Computed values

Task: estimate the PET-MAD-S 1.6 (machine-learned potential) result for IrBaGe (P4/nmm).
Answer: average volume per atom 29.3 Å^3/atom

Task: estimate the PBEsol result for α-Mg2C3.
Answer: electron band mass 0.46 m_0